Computed values

a-Si20Te27S53; r2SCAN+rVV10 (remark: a learned potential made the glass); density (d): 3.159 g/cm3; Young modulus: 13.288 GPa; mean coordination number ⟨r⟩: 2.480; mean bond length ⟨d⟩: 2.293 Å; energy of formation ΔE_f: -0.342 eV atom⁻¹
amorphous TiO2, interstitial F, mean over sites; HSE (remark: this method missed its lab check; a learned potential made the glass; only 3 of 6 sites gave a value); vertical transition level (0 → -1) relative to the valence band maximum: 2.60 eV; 0 → -1 charge transition level below the conduction band bottom, atoms fixed in the relaxed structure of charge state 0: 1.62 eV
a-Al25Hf12.5O62.5, carbon interstitial (C_i), mean over sites; HSE (remark: this method missed its lab check; a learned potential made the glass); vertical transition level (+3 → +4) relative to the valence band maximum: 0.38 eV; +3 → +4 charge transition level below the conduction band bottom, atoms fixed in the relaxed structure of charge state +3: 5.35 eV; vertical transition level (+3 → +2) relative to the valence band maximum: 4.66 eV; +3 → +2 charge transition level below the conduction band bottom, atoms fixed in the relaxed structure of charge state +3: 1.07 eV; vertical transition level (+2 → +1) relative to the valence band maximum: 5.43 eV; +2 → +1 charge transition level below the conduction band bottom, atoms fixed in the relaxed structure of charge state +2: 0.30 eV
amorphous 61.4SiO2·16.9CaO·15.9TiO2·5.8Al2O3; r2SCAN+rVV10 (remark: a learned potential made the glass); site-averaged Al Born charge: 2.78 e; site-averaged Ca Born charge: 2.43 e; site-averaged O Born charge: -1.79 e; site-averaged Si Born charge: 3.29 e; site-averaged Ti Born charge: 3.93 e